Compound; Symmetry; System; Method; Remark; Result
tetragonal Mn₂IrCo₂PdGa₂; #115; -; LDA; -; "density of electronic states g(E) within roughly 0.2 eV on either side of the Fermi level 0.455 states/eV per atom; spin polarization near the Fermi level 42.02 %; largest local spin magnetic moment μ_spin 3.136 Bohr magnetons"
tetragonal Sc₅PtAg₄ intermetallic; #123; -; WC; doubtful; density of electronic states g(E) within roughly 0.2 eV on either side of the Fermi level 0.863 states/eV per atom
tetragonal hafnium zirconium nickel silicide HfZrNi₂Si₄; #99; under an applied pressure of 6 GPa; r²SCAN+SOC; -; density of electronic states g(E) within roughly 0.2 eV on either side of the Fermi level 0.563 states/eV per atom
hexagonal CeRhIn intermetallic; #189; -; rSCAN; -; density of electronic states g(E) within roughly 0.2 eV on either side of the Fermi level 1.373 states/eV per atom